Calculated properties

Formula	Space group	Functional	Remark	Result
Y₃Ag₂ intermetallic	#55	DFT (r2SCAN)	-	field gradient Vzz (Ag) -12.9 ×10²¹ V/m²; field gradient's asymmetry (Ag) 0.08
Bi₂Se₂S	#71	r2SCAN+SOC	The undoped crystal's own electrons and holes change the coefficient by 10 μV/K or more up to 10¹⁹ per cm³ at 300 K, up to 10²⁰ at 600 K and up to 10²⁰ at 900 K, and the second set's often at heavier doping and lower temperature too. Those values, of which some even have their sign reversed, hang on the gap, and on giving electrons and holes the same relaxation time. r2SCAN usually makes a gap too narrow. HSE06 gives these bands a gap of 0.10 eV	undoped Seebeck coefficient (c, 900 K) -2 μV/K
Ti₂VPd intermetallic	#40	r2SCAN+SOC	-	magnetic anisotropy constant 0.30 MJ/m³; magnetic anisotropy energy 0.11 meV per magnetic atom
V₅CrMn₄ intermetallic	#123	r2SCAN+SOC	-	magnetic anisotropy constant 0.0001 MJ/m³; magnetic anisotropy energy 0.00 meV per magnetic atom